Computed values

formula  system  theory  remark  ¹⁷O quadrupolar coupling constant C_Q [MHz]
non-crystalline InGaZnO4  O atom (bonded to 1 In, 1 Ga and 2 Zn; 3.43 Å from the defect) at an O vacancy holding two H (charge +2; as one H on metal and a hydroxyl; the missing O was bonded to 3 In and 1 Ga; nearest metals In at 2.1 Å, In at 2.2 Å, Ga at 2.3 Å, In at 2.4 Å and Ga at 3.4 Å)  LAK on r2SCAN geometries  such values missed their lab check; a learned potential made the glass  -2.44